Formula, Case, Method, Remark, ⁶⁹Ga A-tensor eigenvalue of least magnitude [MHz], Middle principal value of A(⁶⁹Ga) by magnitude [MHz], Largest-magnitude principal value of the ⁶⁹Ga hyperfine tensor [MHz]
wurtzite gallium(III) nitride, "iridium substituting for gallium, charge 0, spin 1, about Cs symmetry, nucleus: Ga with 4 N at 1.94 to 1.96 Å, 3.22 Å from the atom with the most spin, mean of 2 alike", HSE06, the isotropic part lacks core polarization, 26.5, 27.1, 32.0